When an O atom (bonded to 1 Ga and 3 Zn; 2.53 Å from the defect) at an O vacancy holding two H (charge 0; as two H on metals; the missing O was bonded to 1 In, 1 Ga and 2 Zn; nearest metals Ga at 1.8 Å, Zn at 2.0 Å, In at 2.2 Å, Zn at 2.3 Å and In at 3.6 Å) in InGaZnO4 quenched into the amorphous state at 270 K ps⁻¹ is calculated with r2SCAN meta-GGA (remark: such values missed their lab check; a learned potential made the glass; the sign means little, as η is near 1), the ¹⁷O C_Q is -2.20 MHz and the EFG tensor asymmetry is 0.91.
When the band of the O-H stretch of hydrogen-bonded OH bonded to Si (the lower in wavenumber of 2 such; 7 modes per cell) on α-quartz SiO2(0001) with 9.7 geminal silanols per nm² (1.4 nm² cell) is calculated with rev-vdW-DF2 (remark: not checked against measurements), the I_IR per cell (E ⊥ surface) is 41 km/mol.
We ran transition-state theory on r²SCAN+rVV10 on the reaction O-H* + Ru(EtCp)2 → O-Ru(EtCp)* + EtCpH (Ru(EtCp)2 = bis(ethylcyclopentadienyl)ruthenium) at a full inhibitor layer of 3-hexyne (bound by hexyne + H* → C6H11*; 2.5 per nm²) on amorphous HfO2 surface with an OH density of 6.7 nm⁻² (1.19 nm² slab cell, gas phase at 10 Pa) (remark: not checked against measurements; from a constrained structure, not a true saddle; one patch of a glass that a learned potential made; with estimated vibrations) and found that its log10(r_net / s⁻¹) per site at 150 °C, competing reactions neglected is -24.9, its log10(r_net / s⁻¹) per site at 250 °C, competing reactions neglected is -20.5 and its log10(r_net / s⁻¹) per site at 350 °C, competing reactions neglected is -17.5.
We ran optB88-vdW//rev-vdW-DF2 on Ru(acac)3* → Ru(acac)2* + acac* on H-precovered Ru(0001) (5.0 H/nm²) (1.59 nm² cell, acac: acetylacetonate) (remark: the same calculation in rev-vdW-DF2 missed its lab check on clean surfaces' barriers; the search may have missed a lower arrangement of the layer; any barrier to entering the layer is left out; DFT didn't follow the whole path) and found that its apparent activation energy relative to the gas-phase reactant is -2.70 eV.
We ran r²SCAN on r²SCAN+rVV10 geometries on an N atom (in C2H6N; bonded to 2 C, and to Si of the surface) of reacted SiH3(NMe2) (split into SiH3 (on Si) and C2H6N (on Si)) on clean Si(100)-p(2×2) with buckled dimers (surface coverage 0.85 nm⁻²) (remark: other products may be lower) and found that its Bader effective charge of nitrogen in the ground state is -1.53 e, its Q_Bader of N (final state, incl. core-hole charge) is -1.34 e and its change in adsorbate Bader electron population from the ground state to the core-hole state (overestimates electron transfer) is 0.18.